CsIBr₆ [R3̄m], at the lattice parameters of CsICl₆ by r²SCAN (remark: without LO-TO splitting) -> highest-frequency Γ mode without LO–TO splitting 194 cm^-1
Ti₂CuZn [Cmmm] by r²SCAN -> density ρ 6.243 g/cm3, mean nearest-neighbour (NN) spacing 2.667 Å, mean Cu–neighbor distance (8 nearest neighbors) 2.645 Å